First-principles data

When C12H8MnN8 in P2_1, monoclinic is calculated with r2SCAN+rVV10, the elastic stiffness constant C46 is 0.8 GPa.

We ran r2SCAN meta-GGA on MnRuIr4 in Pmmm (remark: metallic, and in good metals electrons carry most of the heat) and found that its Pugh ratio (K/G) is 1.62, its speed of sound (longitudinal) is 5.51 km s⁻¹, its transverse sound velocity is 3.21 km s⁻¹, its Debye velocity is 3.56 km s⁻¹, its TD is 440 K and its theoretical minimum κL is 1.1 W/(m·K).

When Y3Rh2PdIn3 in P-62m is calculated with r2SCAN meta-GGA, the formation energy per atom is -0.85 eV per atom.

We ran r2SCAN meta-GGA on La1 P2 Pd4 in P4_2/mnm, tetragonal and found that its Pd–P nearest-neighbor distance is 2.45 Å and its La–P nearest-neighbor distance is 3.10 Å.